Simulation summary

Within r2SCAN, GaIn2Zn in R3m, rhombohedral is found to have a Zn 3d projected DOS at the Fermi level (states/eV per Zn atom) of 0.011, an In 5s projected DOS at the Fermi level (states/eV per In atom) of 0.12, an In 5p projected DOS at the Fermi level (states/eV per In atom) of 0.32, a Ga 4s projected DOS at the Fermi level (states/eV per Ga atom) of 0.081 and a Ga 4p projected DOS at the Fermi level (states/eV per Ga atom) of 0.33.
Within r2SCAN, Sn4Ni2Co in R-3m, rhombohedral is found to have a Co 3d projected DOS at the Fermi level (states/eV per Co atom) of 0.95, a Ni 3d projected DOS at the Fermi level (states/eV per Ni atom) of 0.39, a Sn 5s projected DOS at the Fermi level (states/eV per Sn atom) of 0.050 and a Sn 5p projected DOS at the Fermi level (states/eV per Sn atom) of 0.21.
PtNiLa2C in P4/mmm, tetragonal was studied in r2SCAN, where its La 5d projected DOS at the Fermi level (states/eV per La atom) equals 0.50, its La 4f projected DOS at the Fermi level (states/eV per La atom) equals 0.057, its Ni 3d projected DOS at the Fermi level (states/eV per Ni atom) equals 0.50, its Pt 5d projected DOS at the Fermi level (states/eV per Pt atom) equals 0.13 and its C 2p projected DOS at the Fermi level (states/eV per C atom) equals 0.23.
PtCa6Te2 in P-62m, hexagonal was studied in r²SCAN+rVV10, where its Ca 3d projected DOS at the Fermi level (states/eV per Ca atom) equals 0.41, its Pt 5d projected DOS at the Fermi level (states/eV per Pt atom) equals 0.094, its Te 5s projected DOS at the Fermi level (states/eV per Te atom) equals 0.009 and its Te 5p projected DOS at the Fermi level (states/eV per Te atom) equals 0.059.
Cu2SrP4 in I4/mmm, tetragonal was studied in r2SCAN, where its Sr 4d projected DOS at the Fermi level (states/eV per Sr atom) equals 0.15, its Cu 3d projected DOS at the Fermi level (states/eV per Cu atom) equals 0.097 and its P 3p projected DOS at the Fermi level (states/eV per P atom) equals 0.21.
Au4Yb in I4/m, tetragonal was studied in r2SCAN, where its Yb 5d projected DOS at the Fermi level (states/eV per Yb atom) equals 0.47, its Yb 4f projected DOS at the Fermi level (states/eV per Yb atom) equals 3.38 and its Au 5d projected DOS at the Fermi level (states/eV per Au atom) equals 0.056.
Within r2SCAN, Y2PdAu3Al4 in P-4m2 is found to have an Y 4d projected DOS at the Fermi level (states/eV per Y atom) of 0.86, a Pd 4d projected DOS at the Fermi level (states/eV per Pd atom) of 0.25, an Au 5d projected DOS at the Fermi level (states/eV per Au atom) of 0.097 and an Al 3p projected DOS at the Fermi level (states/eV per Al atom) of 0.40.
Within r2SCAN, Ca2RuPtN in P4/mmm is found to have a Ca 3d projected DOS at the Fermi level (states/eV per Ca atom) of 0.18, a Ru 4d projected DOS at the Fermi level (states/eV per Ru atom) of 0.79, a Pt 5d projected DOS at the Fermi level (states/eV per Pt atom) of 0.25 and a N 2p projected DOS at the Fermi level (states/eV per N atom) of 0.20.
Within r2SCAN, ordered Zr1.5Ti0.5Pd in P4mm, tetragonal is found to have a Zr 4d projected DOS at the Fermi level (states/eV per Zr atom) of 0.69, a Ti 3d projected DOS at the Fermi level (states/eV per Ti atom) of 0.82 and a Pd 4d projected DOS at the Fermi level (states/eV per Pd atom) of 0.25.
Within r2SCAN, GaMo3Ti4 in Pmmm, orthorhombic is found to have a Ti 3d projected DOS at the Fermi level (states/eV per Ti atom) of 0.79, a Mo 4d projected DOS at the Fermi level (states/eV per Mo atom) of 1.01, a Ga 4s projected DOS at the Fermi level (states/eV per Ga atom) of 0.032 and a Ga 4p projected DOS at the Fermi level (states/eV per Ga atom) of 0.28.
Ga4FeLa in Pmma, orthorhombic was studied in r2SCAN, where its La 5d projected DOS at the Fermi level (states/eV per La atom) equals 0.31, its La 4f projected DOS at the Fermi level (states/eV per La atom) equals 0.096, its Fe 3d projected DOS at the Fermi level (states/eV per Fe atom) equals 1.07, its Ga 4s projected DOS at the Fermi level (states/eV per Ga atom) equals 0.024 and its Ga 4p projected DOS at the Fermi level (states/eV per Ga atom) equals 0.16.
Within r2SCAN, Ba2Mg4InSn3 in P-4m2 is found to have a Ba 5d projected DOS at the Fermi level (states/eV per Ba atom) of 0.31, an In 5s projected DOS at the Fermi level (states/eV per In atom) of 0.12, an In 5p projected DOS at the Fermi level (states/eV per In atom) of 0.51, a Sn 5s projected DOS at the Fermi level (states/eV per Sn atom) of 0.022 and a Sn 5p projected DOS at the Fermi level (states/eV per Sn atom) of 0.46.
Within r2SCAN, ScTa3Fe8 in R3m is found to have a Sc 3d projected DOS at the Fermi level (states/eV per Sc atom) of 0.32, a Ta 5d projected DOS at the Fermi level (states/eV per Ta atom) of 1.25 and a Fe 3d projected DOS at the Fermi level (states/eV per Fe atom) of 0.51.
Within r2SCAN, Pd2AuSi4 in R-3m is found to have a Pd 4d projected DOS at the Fermi level (states/eV per Pd atom) of 0.13, an Au 5d projected DOS at the Fermi level (states/eV per Au atom) of 0.11 and a Si 3p projected DOS at the Fermi level (states/eV per Si atom) of 0.30.
Al5Y6Li in Cmmm, orthorhombic was studied in r2SCAN, where its Y 4d projected DOS at the Fermi level (states/eV per Y atom) equals 0.60 and its Al 3p projected DOS at the Fermi level (states/eV per Al atom) equals 0.17.
Within r2SCAN, SnZn2Sc3 in Cmmm, orthorhombic is found to have a Sc 3d projected DOS at the Fermi level (states/eV per Sc atom) of 0.93, a Zn 3d projected DOS at the Fermi level (states/eV per Zn atom) of 0.013, a Sn 5s projected DOS at the Fermi level (states/eV per Sn atom) of 0.015 and a Sn 5p projected DOS at the Fermi level (states/eV per Sn atom) of 0.11.